DFT results

| Formula | Symmetry | System | Method | Remark | Shortest Al–N bond in the Al dislocation core [Å] | max. Al-N bond length, Al core [Å] |
|---|---|---|---|---|---|---|
| AlN | P63mc | basal 30° Shockley partial, Burgers vector 1/3⟨1-100⟩, line along ⟨11-20⟩, glide plane (0001), core structure: shuffle set, without the glide set's core column, dipole array with cores 14 Å apart | DFT (r2SCAN) | not checked against measurements | 1.86 | 1.96 |